First-principles data

Σ13(320) GB in Mo / LDA (VASP, on a learned potential's structure, mesh ang: 36) / grain boundary energy per unit area: 1.929 J/m2
(11-21) grain-boundary interface in ruthenium / PET-MAD (a learned potential) / grain boundary energy per unit area: 0.68 J/m2 / grain-boundary free volume: 0.0357 Å
copper sigma-11 (332) grain boundary / r2SCAN meta-GGA / grain boundary energy per unit area: 0.79 J/m2 / grain-boundary free volume: 0.243 Å / resistance-area product: 0.184 fΩ m²